First-principles data

gallium antimonide (GaSb) in P4₂/mnm | LDA | energy relative to zinc blende: 87.15 meV per atom
SC16 gallium arsenide in Pa-3 | bond-order (force field) | energy relative to zinc blende: 200.1 meV per atom
wurtzite gallium phosphide | RPA@r2SCAN | energy relative to zinc blende: 8.12 meV per atom
beryllium selenide (BeSe) in P-3m1 | N12 (remark: doubtful: it includes the strain energy of another functional's geometry) | energy relative to zinc blende: 45.05 meV per atom
BeTe in Fm-3m | HSE06 (remark: doubtful: it includes the strain energy of another functional's geometry) | energy relative to zinc blende: 582.7 meV per atom
SiGe in Pmma | MS2 | energy relative to zinc blende: -16.92 meV per atom
wurtzite magnesium selenide in P6₃mc | MACE-MPA-0+D3(BJ) (machine-learned potential) | energy relative to zinc blende: -1.44 meV per atom
rock-salt boron phosphide | HSE06 (remark: doubtful: it includes the strain energy of another functional's geometry) | energy relative to zinc blende: 1252 meV per atom
AlP in P42/mnm | HISS (remark: doubtful: it includes the strain energy of another functional's geometry) | energy relative to zinc blende: 78.65 meV per atom
zinc selenide (ZnSe) in P6₃/mmc | PET-OMAD-S (machine-learned potential) | energy relative to zinc blende: 272.9 meV per atom
wurtzite aluminum antimonide | PBEsol | energy relative to zinc blende: 6.41 meV per atom
B1 zinc telluride | PET-OMAD-S (machine-learned potential) | energy relative to zinc blende: 234.6 meV per atom